Q: What does RPBE give for C at a Si site of the [001] Σ5 (210) symmetric tilt grain boundary in C1 (CaF2-type) NiSi2 (one solute per 1.30 nm² of boundary area) (remark: not checked against measurements; the solute relaxes over 1 Å off that site)?
A: The segregation energy from its most stable form, off the lattice sites beside an empty Si site, in bulk NiSi2 (negative if bound) (most stable site) is -2.03 eV.